DFT results

We ran HISS on V_O–N complex near the a-SiO2/a-InGaZnO4 interface, model 2 (1.2 Å into the amorphous InGaZnO4 from interface 1) (remark: one site in one model; a metastable level in HSE06; the same calculation in HSE06 missed its lab check) and found that its transition level above valence band of amorphous InGaZnO4 (+2/+1) is 1.46 eV.